{"formula": "a-InGaZnO4 at a low density of 5.24 g/cm³", "case": "O atom (of a hydroxyl; neighbours Ga at 1.88 Å (which has 4 O), Zn at 1.93 Å (4 O); H at 1.005 Å; 1.0 Å from the defect) at interstitial H (charge +1; as a hydroxyl; nearest metals Ga at 2.5 Å, Zn at 2.5 Å, Zn at 2.9 Å, In at 3.1 Å and In at 3.4 Å), broadened by 1 eV, energy scale aligned to the experimental peak of ZnO", "xc": "LAK with a full core hole on r2SCAN geometries", "remark": "such values missed their lab check; a learned potential made the glass", "O K-edge absorption onset at a cross section of 0.25 Mb [eV]": 533.82, "center of gravity of the O K-edge absorption from 528 to 548 eV [eV]": 539.53, "energy position of peak 1 of 2 in the O K-edge X-ray absorption near-edge structure [eV]": 536.6, "hν at the 2nd of 2 O K-edge absorption maxima [eV]": 539.8}
{"formula": "aqueous deprotonation reaction [Ti(OH)3(H2O)3]⁺ → [Ti(OH)4(H2O)2] + H⁺", "xc": "PBE0-D3(BJ)/SMD//B3LYP-D4 with 12 explicit outer waters", "remark": "the same calculation in ωB97M-V/SMD missed its lab check; the method's mean absolute error on like measurements is 2.2 log units", "−log₁₀ Ka (T = 25 °C)": 6.7}
{"formula": "chlorine-covered Si(001) with a (2×1) reconstruction", "case": "reaction AsH3(g) + Cl* → AsH2* + HCl(g) (exchange with a surface group; the two bonds swap partners) at a surface Si atom, periodic cell with a 2.36 nm² cross section", "xc": "r2SCAN+rVV10", "remark": "not checked against measurements", "energy change on reactant adsorption (adsorbed minus separated) [eV]": -0.14, "reaction energy after byproduct desorption, relative to the separated reactants [eV]": 0.31, "net energy change for adsorption plus surface reaction, starting from separated reactants and excluding product desorption [eV]": 0.48}
{"formula": "amorphous Si2N2O surface model with NH2, OH and NH groups at respective areal densities of 1.7, 3.4 and 3.4 nm⁻²", "case": "reaction AsH3 → AsH2* + H* (with the H going to the surface's N or O, opening one of the surface's Si-N bonds), lateral cell area: 1.18 nm²", "xc": "HSE06-D3(BJ)//r2SCAN+rVV10", "remark": "not checked against measurements; its edge-sharing tetrahedra may be unusually reactive; one patch of a glass that a learned potential made; the slab has a lower form", "energy of the adsorbed products relative to the separated reactants, with surface annealing [eV]": -0.26}
{"formula": "*BHN(C(CH3)(NCH(CH3)2))(CH(CH3)2) → *iPr-amd + *BH step on cobalt (0001)", "case": "iPr-amd: N,N'-diisopropylacetamidinate", "xc": "rev-vdW-DF2", "remark": "this method missed its lab check", "activation energy from the adsorbed reactant [eV]": 1.18}
{"formula": "ruthenium", "sg": "P6_3/mmc, no. 194", "case": "tensile axis ∥ [10-10], all other σij = 0", "xc": "DFT (r2SCAN)", "[-12-10] lateral strain at a longitudinal tensile strain of 15% [%]": -2.1, "[-12-10] lateral strain at a longitudinal tensile strain of 17.5% [%]": -2.2, "[-12-10] lateral strain at a longitudinal tensile strain of 20% [%]": -2.1}
{"formula": "Si3N4/GaN system (polar GaN orientations)", "case": "Ga atom (bonded to 3 N at 1.92 to 1.98 Å; 1.8 Å from the defect's centre; 0.8 Å into the GaN from the interface at the Ga face (0001) of GaN) at an N vacancy (charge 0; spin moment 1 μB; 1.4 Å into the GaN from the interface at the Ga face (0001) of GaN) in a stack", "xc": "hybrid DFT (HSE06)", "remark": "one small model of the interface", "gallium partial atomic charge (IAO scheme, ground state) [e]": 0.62}
{"formula": "the reaction TiCl* + H* → Ti* + HCl* on N/Ti-terminated TiN(100)", "xc": "optB88-vdW//rev-vdW-DF2", "remark": "the same calculation in rev-vdW-DF2 missed its lab check; the saddle is only one stage's, and another may be higher; freeing the products takes more than this barrier; DFT didn't follow the whole path; a reactant or product has no intact minimum", "activation barrier with respect to the separately adsorbed reactants [eV]": 2.23}
{"formula": "adsorbed CO on hydroxylated alpha-Al2O3(0001), 15.3 bridging OH/nm²", "case": "molecular adsorption, coverage 0.73 nm⁻²", "xc": "RPA@PBEsol//r2SCAN+rVV10", "remark": "not checked against measurements", "adsorption energy E_ads (negative = exothermic) [eV]": -0.09}
{"formula": "P42/nmc tetragonal Hf0.5Zr0.5O2, Dy on 12.5% of cation sites, compensating O vacancies on 3.12% of O sites", "case": "stress-free, Hf14Zr14Dy4O62 SQS supercell, one configuration", "xc": "HSE06 on r2SCAN+rVV10 geometries", "remark": "the same calculation in r2SCAN+rVV10 missed its lab check; the tetragonal cell is distorted, and is tetragonal only on average; nearer to cubic than to tetragonal", "E − E_Pca2_1 [meV per formula unit]": -17.9}
{"formula": "non-crystalline In–Ga–Zn oxide with [In]:[Ga]:[Zn] = 5:1:6", "case": "Zn atom (with a share of the trapped electrons; neighbours O at 1.97, 1.97 and 2.00 Å; nearest metal In at 2.56 Å; 2.48 Å from the defect) at an O vacancy holding one H (charge -1; as H on metal; the missing O was bonded to 2 In and 2 Zn; nearest metals Zn at 1.9 Å, In at 2.1 Å, In at 2.1 Å, Zn at 2.5 Å and In at 3.2 Å)", "xc": "LAK on r2SCAN geometries", "remark": "such values missed their lab check; a learned potential made the glass; it may ionize in a larger cell; metals trap two of the electrons, and in HSE06 such forms are almost never as stable as charge +1; the sign means little, as η is near 1", "⁶⁷Zn quadrupole coupling C_Q (eQV_zz/h) [MHz]": -12.8, "EFG asymmetry parameter η": 0.81}
{"formula": "germanium-doped P6₃mc GaN with 2.08% substitution on the gallium sublattice (9.2×10²⁰ dopant atoms/cm³)", "case": "neutral dopants in a periodic supercell, undoped r2SCAN lattice parameters, without SOC", "xc": "DFT (r2SCAN)", "remark": "not checked against measurements", "doping-induced valence band edge shift (aligned at the host cores) [eV]": -0.039, "band-unfolding weight of the VBM state [%]": 98, "proportion of the VBM wavefunction residing on Ge [%]": 0.1, "ΔEC on doping (host-core aligned) [eV]": -0.084, "spectral weight retained by the conduction band edge [%]": 99, "Ge character of the CBM [%]": 1.6}
{"formula": "amorphous Si3N4 film surface with NH2 and NH site densities of 4.3 and 4.3 nm⁻², respectively", "case": "Si3H8 adsorbed, lateral cell area: 1.16 nm²", "xc": "transition-state theory on optB88-vdW//r2SCAN+rVV10", "remark": "not checked against measurements; one patch of a glass that a learned potential made; the slab has a lower form", "Ea(molecular desorption, 250 °C) in the Arrhenius rate law [eV]": 0.59, "common logarithm of k_des in s⁻¹ for the molecularly adsorbed species leaving intact at 150 °C": 10.0, "common logarithm of k_des in s⁻¹ for the molecularly adsorbed species leaving intact at 250 °C": 11.4, "common logarithm of k_des in s⁻¹ for the molecularly adsorbed species leaving intact at 350 °C": 12.3, "common logarithm of k_des in s⁻¹ for the molecularly adsorbed species leaving intact at 450 °C": 12.9}
{"formula": "gaseous HfF(NMe2)3⁻", "case": "doublet, anion of: tris(dimethylamido)fluorohafnium", "xc": "ωB97X-D3(BJ)", "remark": "the ion is at best metastable", "q_Hirshfeld(Hf) [e]": 0.42, "q_Hirshfeld(F) [e]": -0.35, "minimum Hirshfeld fragment charge q(NMe₂) of one dimethylamido ligand [e]": -0.40, "max. Hirshfeld charge per NMe₂ ligand [e]": -0.34, "Hirshfeld spin on Hf": 0.81, "Hirshfeld spin on F": 0.03}
{"formula": "isolated Mo_ad on θ-TaN(0001) (clean, Ta termination)", "xc": "RPBE", "remark": "the same calculation in r2SCAN+rVV10 missed its lab check on barriers", "ΔE_hop, easy direction [eV]": 0.277}
{"formula": "wurtzite Al0.67Sc0.33N with C on 2.08% of the anion sites and O on 2.08% of the anion sites", "case": "stress-free, one quasi-random Al32Sc16CN46O cell, single domain", "xc": "DFT-PBEsol", "remark": "not checked against measurements", "piezoelectric tensor component e33 [C/m²]": 2.71, "piezoelectric tensor component e31 [C/m²]": -0.78, "piezoelectric tensor component e15 [C/m²]": -0.25, "effective thin-film piezoelectric coefficient e31,f [C/m²]": -2.69}
{"formula": "Gd- and Ta-codoped o-HfO2 (Pca2₁), Gd at 12.5% and Ta at 12.5% of the cation sublattice", "case": "stress-free, Hf24Gd4Ta4O64 SQS supercell, one configuration", "xc": "DFT-PBEsol", "remark": "not checked against measurements", "unit-cell edge length a [Å]": 5.252, "lattice parameter b [Å]": 5.052, "lattice parameter c [Å]": 5.075}
{"formula": "amorphous HfO2 film on amorphous Al2O3", "case": "Hf atom (bonded to 7 O at 1.97 to 2.50 Å; 3.4 Å from the defect's centre; 1.0 Å into the amorphous HfO2 from the interface) at interstitial H (charge +1; 1.9 Å into the amorphous Al2O3 from the interface) in a stack", "xc": "hybrid DFT (HSE06)", "remark": "one small model of the interface", "hafnium partial atomic charge (IAO scheme, ground state) [e]": 1.58}
{"formula": "BaPdSi3", "sg": "I4mm, no. 107", "case": "cell and coordinates from the r²SCAN meta-GGA", "xc": "r2SCAN + spin-orbit coupling + Boltzmann transport with a constant mean free path", "remark": "the same calculation in r2SCAN missed its lab check", "ordinary Hall coefficient R0 at 295 K in a weak field parallel to a (negative for electron-like carriers) [×10⁻¹⁰ m³/C]": 0.217, "ordinary part of the weak-field Hall coefficient at 295 K for H//c (RH < 0 if electron-like) [×10⁻¹⁰ m³/C]": 0.843, "ordinary ⟨RH⟩ (295 K, B → 0, orientation average) [×10⁻¹⁰ m³/C]": 0.425}
{"formula": "isolated neutral Pd–I atom pair", "case": "collision treated classically, repulsive wall only, lowest state found, as a function of relative translational energy", "xc": "scalar-relativistic LDA", "remark": "not checked against measurements", "σMT(E = 100 eV) [Å²]": 5.28, "σMT(E = 300 eV) [Å²]": 3.51, "σMT(E = 1000 eV) [Å²]": 1.99, "σMT(E = 3000 eV) [Å²]": 1.08}
{"formula": "Σ3 (111)[1-10] symmetric tilt grain boundary in rock-salt TaC", "xc": "DFT (r2SCAN)", "remark": "not checked against measurements", "W_sep (to plain, relaxed crystal faces) [J/m^2]": 8.28, "Griffith work of fracture of the perfect crystal on the boundary planes [J/m^2]": 8.50}
{"formula": "monoclinic hafnium oxide", "sg": "P2_1/c, no. 14", "case": "interstitial K diffusion, path: the lowest for long-range travel along one line, charge +1", "xc": "DFT-PBEsol", "remark": "a rival form or path lies close; not checked against measurements", "migration volume (positive if pressure raises the barrier) [Å^3]": 8.5, "biaxial strain sensitivity of the activation energy for migration, (001) plane, tension positive [meV/%]": -117, "strain sensitivity of the diffusion (migration) barrier, ∂Em/∂ε, uniaxial stress along [100], tension positive [meV/%]": -79}
{"formula": "NiCl2 adsorbed on the Si-terminated NiSi2(111) surface", "xc": "rev-vdW-DF2", "remark": "this method missed its lab check on binding energies", "adsorption free energy in the harmonic approximation at 200 °C and 10 Pa [eV]": -1.93, "adsorption free energy in the harmonic approximation at 300 °C and 10 Pa [eV]": -1.68, "adsorption free energy in the harmonic approximation at 400 °C and 10 Pa [eV]": -1.43}
{"formula": "reaction Co(Me-amd)* → Co* + Me-amd* on Co/Si-terminated CoSi(100)", "case": "Me-amd: N,N'-dimethylacetamidinate", "xc": "RPBE//rev-vdW-DF2", "remark": "this method puts whole depositions too far uphill", "reaction energy relative to isolated adsorbed species, without coadsorbate interactions [eV]": 0.16}